When an O atom (bonded to 3 In and 1 Ga; 2.86 Å from the defect) at an O vacancy holding two H (charge +2; as one H on metal and a hydroxyl; the missing O was bonded to 2 In and 2 Ga; nearest metals Ga at 1.9 Å, In at 2.2 Å, In at 2.3 Å, Ga at 3.3 Å and Ga at 3.5 Å) in amorphous In-Ga oxide (In:Ga = 2:1) is calculated with HSE06 on r2SCAN geometries (remark: such values missed their lab check; a learned potential made the glass), the ¹⁷O quadrupolar coupling constant C_Q is -3.44 MHz.